DFT results

r2SCAN+rVV10 run on Al-doped polar orthorhombic HfO2 (Pca2₁) with Al on 12.5% of cation sites and charge-compensating vacancies on 3.12% of O sites, (111) film with εxx = εyy = -2% in the film plane, one Hf28Al4O62 SQS supercell, homogeneous reversal, former spacer layers carrying the polarization afterwards and former polar layers acting as spacers (remark: not checked against measurements; a more distorted form of the stress-free polar phase is lower) finished: energy of the reversed state relative to the start, with the dopants left in place = -21.1 meV per formula unit, spontaneous polarization (half the charge switched along c) = 38.2 μC/cm², spontaneous polarization (normal to the film) = 22.8 μC/cm²
DFT (LDA) run on polar orthorhombic (Pca21) HfO2 with Sc on 12.5% of the cation sites and Mo on 6.25% of the cation sites, fully relaxed at zero stress, one Hf26Sc4Mo2O64 special quasirandom structure, uniform switching path that exchanges the polar and spacer layers (remark: not checked against measurements) finished: energy of the reversed state relative to the start, with the dopants left in place = 0.4 meV per formula unit, spontaneous polarization (half the charge switched along c) = 55.0 μC/cm²
DFT (LDA) run on o-Hf0.5Zr0.5O2 (Pca2₁, polar) with 1.56% of O sites vacant and uncompensated, (111) film with εxx = εyy = +2% in the film plane, one Hf16Zr16O63 SQS supercell, homogeneous reversal, former spacer layers carrying the polarization afterwards and former polar layers acting as spacers (remark: not checked against measurements) finished: energy of the reversed state relative to the start, with the dopants left in place = 2.6 meV per formula unit, spontaneous polarization (half the charge switched along c) = 52.4 μC/cm²
DFT (LDA) run on wurtzite-type AlN with calcium substituted on 16.7% and hafnium on 16.7% of the cation sites, -3% biaxially strained (0001) film, disorder represented by a single Al32Ca8Hf8N48 SQS, concerted polarization flip through the flat-layered hexagonal structure (remark: not checked against measurements) finished: energy of the reversed state relative to the start, with the dopants left in place = -14.9 meV per formula unit, spontaneous polarization (half the charge switched along c) = 130.6 μC/cm²
DFT-r2SCAN run on polar orthorhombic (Pca21) HfO2 with Ca on 3.12% of the cation sites and Mo on 3.12% of the cation sites, fully relaxed at zero stress, one Hf30CaMoO64 special quasirandom structure, uniform switching path that exchanges the polar and spacer layers (remark: not checked against measurements) finished: energy of the reversed state relative to the start, with the dopants left in place = 0.7 meV per formula unit, spontaneous polarization (half the charge switched along c) = 50.9 μC/cm²
DFT (LDA) run on Lu-doped polar orthorhombic ZrO2 (Pca2₁) with Lu on 6.25% of cation sites and charge-compensating vacancies on 1.56% of O sites, (111)-oriented film at -2% epitaxial strain, biaxial, one Zr30Lu2O63 special quasirandom structure, uniform switching through the t-phase (remark: not checked against measurements) finished: energy of the reversed state relative to the start, with the dopants left in place = 6.9 meV per formula unit, spontaneous polarization (half the charge switched along c) = 53.0 μC/cm²
DFT-r2SCAN run on Gd-doped polar orthorhombic HfO2 (Pca2₁) with Gd on 6.25% of cation sites and charge-compensating vacancies on 1.56% of O sites, (001)-oriented film at +2% epitaxial strain, biaxial, one Hf30Gd2O63 special quasirandom structure, uniform switching through the t-phase (remark: not checked against measurements; the tetragonal structure is distorted) finished: energy of the reversed state relative to the start, with the dopants left in place = 20.8 meV per formula unit, spontaneous polarization (half the charge switched along c) = 39.2 μC/cm²
DFT-r2SCAN run on polar orthorhombic (Pca21) ZrO2 with La on 6.25% of the cation sites and Ta on 6.25% of the cation sites, (001) film with εxx = εyy = +2% in the film plane, one Zr28La2Ta2O64 SQS supercell, homogeneous reversal, former spacer layers carrying the polarization afterwards and former polar layers acting as spacers (remark: not checked against measurements) finished: energy of the reversed state relative to the start, with the dopants left in place = -3.5 meV per formula unit, spontaneous polarization (half the charge switched along c) = 38.2 μC/cm²
DFT (LDA) run on polar orthorhombic (Pca21) ZrO2 with Ge on 6.25% of the cation sites and Ti on 6.25% of the cation sites, fully relaxed at zero stress, one Zr28Ge2Ti2O64 special quasirandom structure, uniform switching path that exchanges the polar and spacer layers (remark: not checked against measurements; the polar phase is strongly distorted) finished: energy of the reversed state relative to the start, with the dopants left in place = -0.2 meV per formula unit, spontaneous polarization (half the charge switched along c) = 44.2 μC/cm²
r2SCAN+rVV10 run on polar orthorhombic (Pca21) ZrO2 with Si on 3.12% of the cation sites and Ce on 3.12% of the cation sites, stress-free, single Zr30SiCeO64 special quasirandom structure, collective polarization reversal through the nonpolar tetragonal intermediate (remark: not checked against measurements) finished: energy of the reversed state relative to the start, with the dopants left in place = -10.8 meV per formula unit, spontaneous polarization (half the charge switched along c) = 40.9 μC/cm²
DFT-r2SCAN run on polar orthorhombic HfO2 (space group 29) with a cation-site Ce fraction of 12.5%, (111) film with εxx = εyy = +2% in the film plane, one Hf28Ce4O64 SQS supercell, homogeneous reversal, former spacer layers carrying the polarization afterwards and former polar layers acting as spacers (remark: not checked against measurements) finished: energy of the reversed state relative to the start, with the dopants left in place = 6.4 meV per formula unit, spontaneous polarization (half the charge switched along c) = 41.4 μC/cm²
DFT-r2SCAN run on polar orthorhombic (Pca21) Hf0.5Zr0.5O2 with La on 6.25% of the cation sites and Ta on 6.25% of the cation sites, (001)-oriented film at 0% epitaxial strain, biaxial, one Hf14Zr14La2Ta2O64 special quasirandom structure, uniform switching through the t-phase (remark: not checked against measurements) finished: energy of the reversed state relative to the start, with the dopants left in place = -7.4 meV per formula unit, spontaneous polarization (half the charge switched along c) = 48.6 μC/cm²
r2SCAN+rVV10 run on polar orthorhombic (Pca21) HfO2 with Y on 3.12% of the cation sites and H on 1.56% of the anion sites, stress-free, one quasi-random Hf31YO63H cell, uniform polarization reversal with the polar and spacer layers swapping roles (remark: not checked against measurements) finished: energy of the reversed state relative to the start, with the dopants left in place = 11.0 meV per formula unit, spontaneous polarization (half the charge switched along c) = 52.5 μC/cm²
r2SCAN+rVV10 run on polar orthorhombic Hf0.5Zr0.5O2 (space group 29) with a cation-site Ti fraction of 12.5%, (111) film with εxx = εyy = 0% in the film plane, one Hf14Zr14Ti4O64 SQS supercell, homogeneous reversal, former spacer layers carrying the polarization afterwards and former polar layers acting as spacers (remark: not checked against measurements) finished: energy of the reversed state relative to the start, with the dopants left in place = 0.1 meV per formula unit, spontaneous polarization (half the charge switched along c) = 52.5 μC/cm², spontaneous polarization (normal to the film) = 30.6 μC/cm²
DFT-PBEsol run on Sc-doped polar orthorhombic HfO2 (Pca2₁) with Sc on 6.25% of cation sites and charge-compensating vacancies on 1.56% of O sites, (001)-oriented film at +2% epitaxial strain, biaxial, one Hf30Sc2O63 special quasirandom structure, uniform switching through the t-phase (remark: not checked against measurements; the tetragonal structure is no minimum here, so the path may pass by others) finished: energy of the reversed state relative to the start, with the dopants left in place = 5.7 meV per formula unit, spontaneous polarization (half the charge switched along c) = 44.1 μC/cm²
DFT-r2SCAN run on polar orthorhombic (Pca21) HfO2 with Y on 6.25% of the cation sites and V on 6.25% of the cation sites, fully relaxed at zero stress, one Hf28Y2V2O64 special quasirandom structure, uniform switching path that exchanges the polar and spacer layers (remark: not checked against measurements) finished: energy of the reversed state relative to the start, with the dopants left in place = -0.6 meV per formula unit, spontaneous polarization (half the charge switched along c) = 41.3 μC/cm²
DFT-r2SCAN run on Sc-doped polar orthorhombic Hf0.25Zr0.75O2 (Pca2₁) with Sc on 12.5% of cation sites and charge-compensating vacancies on 3.12% of O sites, stress-free, single Zr21Hf7Sc4O62 special quasirandom structure, collective polarization reversal through the nonpolar tetragonal intermediate (remark: not checked against measurements) finished: energy of the reversed state relative to the start, with the dopants left in place = 4.8 meV per formula unit, spontaneous polarization (half the charge switched along c) = 39.9 μC/cm²
r2SCAN+rVV10 run on polar orthorhombic HfO2 (space group 29) with a cation-site Ce fraction of 6.25%, (001) film with εxx = εyy = +1% in the film plane, one Hf30Ce2O64 SQS supercell, homogeneous reversal, former spacer layers carrying the polarization afterwards and former polar layers acting as spacers (remark: not checked against measurements) finished: energy of the reversed state relative to the start, with the dopants left in place = 0.0 meV per formula unit, spontaneous polarization (half the charge switched along c) = 48.3 μC/cm²